Simulation summary

| compound | space group | theory | calculated band gap [eV] | experiment |
|---|---|---|---|---|
| γ-CuI | - | HSE06+D3 | 2.7 | band gap 3.12 eV (zincblende, 4 K, exciton absorption series) |
| AlTi₃N₅ | #8 | HSE06 hybrid DFT | 1.4 | - |
| orthorhombic InVO₄ | - | HSE06 hybrid DFT | 4.7 | - |
| CaScFeGa6 | F-43m | r2SCAN meta-GGA | 0.0 | - |
| RbAl(SO₄)₂ | #164 | r²SCAN0 | 8.9 | - |
| tetragonal MnCuAs | P4/nmm | HSE06 hybrid DFT | 0.0 | - |
| Cs3KCl4 | P4/mmm | r²SCAN+rVV10 | 5.9 | - |
| Na4Ag3Cl7 | R-3m | HSE06 hybrid DFT | 3.2 | - |
| KHgP | #187 | HSEsol | 0.0 | - |
| wurtzite CdS | - | GW (G₀W₀@r²SCAN) | 2.4 | band gap 2.4 eV (295 K) |
| FeF₄ | #204 | DFT (PBE) | 1.0 | - |
| Na₂Ti(BO₃)₂ | #166 | HSE06 hybrid DFT | 3.7 | - |
| YPaO4 | I41/amd | HSE06 hybrid DFT | 4.5 | - |
| BaAu₂O₄ | #88 | r²SCAN+rVV10 | 1.9 | - |
| MgCo₆Ge₆ | #191 | r2SCAN meta-GGA | 0.0 | - |
| MgNiTi2O6 | R-3 | r²SCAN+U | 3.3 | - |
| Mn₄NBr₅ | #164 | r²SCAN+U+rVV10 | 0.9 | - |
| U₃Si₂ | #127 | r2SCAN meta-GGA | 0.0 | band gap 0 eV (β, D5a, metallic, no gap) |
| Cs₂AlF₅ | #123 | PBE0 | 8.4 | - |
| La₂MnO₄ | #139 | r²SCAN+rVV10 | 0.0 | - |
| C3HS5Cl | P1 | HSE06 hybrid DFT | 1.9 | - |
| SOBr₂ | #29 | r²SCAN+D4 | 2.8 | - |
| LuAgMg3S5 | Cm | DD-r²SCANH with spin-orbit coupling | 3.4 | - |
| Fe₃Al₃O₈ | #166 | DFT (PBE) | 0.0 | - |